With PBE-D3, we obtain for Be ZIF with Br at position 2 and F at 4 and 5 a bulk modulus under uniform strain of 18.0 GPa, an ε(0) of 2.37 and a D_i of 9.15 Å.

With r2SCAN+rVV10, with faces that PET-OMat relaxed and DFT didn't, we obtain for trigonal EuMg₂Sb₂ (P-3m1, trigonal) (face: (0 0 1)) a formation energy ΔE_f of a 5 nm nanocrystal, based on slabs optimized with a machine-learning force field alone of -0.806 eV atom⁻¹.

With r2SCAN+D4, we obtain for rhombohedral Si(SO₄)₂ (R-3, rhombohedral) a calculated VBM–CBM gap of 6.67 eV.

Calculations on the (10-10) surface plane of hexagonal ScPtSn (P-62m, hexagonal) with r2SCAN meta-GGA yield a work function of 4.21 eV.

Calculations on hexagonal TlScSe₂ (P6₃/mmc, hexagonal) with HSE06+D3 yield a calculated VBM–CBM gap of 0.99 eV.

With r2SCAN+rVV10, we obtain for cubic Na₂Ca₃Pd₈Pb₃ (Pm-3m, cubic) a density ρ of 8.83 g/cm^3, an E_coh per atom of 3.79 eV atom⁻¹ and a density of states at the Fermi energy of 0.467 per eV per atom.

With HSE06+D3, we obtain for monoclinic Zn₂HfTiN₄ (Cm, monoclinic) an E_form of -1.05 eV atom⁻¹.

With r2SCAN+rVV10, we obtain for orthorhombic TiSiSe (Pnma, orthorhombic) a volume of 16.3 Å³ per atom.

Calculations on hexagonal KCoS₂ (P6₃/mmc, hexagonal) with r2SCAN+rVV10 yield a magnetic moment per atom of 0.00 μB/atom.

Calculations on trigonal PbAs₂O₆ (P-31m, trigonal) with r2SCAN meta-GGA yield a magnetic moment per atom of 0.00 μB/atom.

With r2SCAN meta-GGA, we obtain for LiMg6Zn2ScO10 (C2/m) a magnetic moment per atom of 0.00 μB/atom.

Calculations on the (103) surface plane of tetragonal SrNi₂Ge₂ (I4/mmm, tetragonal) (no spin) with DFT (PBE) yield a surface energy σ of 0.80 J/m^2.

With r2SCAN meta-GGA, we obtain for tetragonal CaBeO₂ (I-42d, tetragonal) a calculated E_g (direct) of 5.51 eV.

With r2SCAN meta-GGA, we obtain for the (111) surface plane of cubic CuAl₇As₈ (F-43m, cubic) a surface energy σ of 0.97 J/m^2.

With r2SCAN meta-GGA, we obtain for MgAu8 (P-62m) a volume of 17.5 Å³ per atom.

Calculations on tetragonal KCoO₂ (P4/nmm, tetragonal) with r2SCAN+U yield a magnetic moment per atom of 0.00 μB/atom.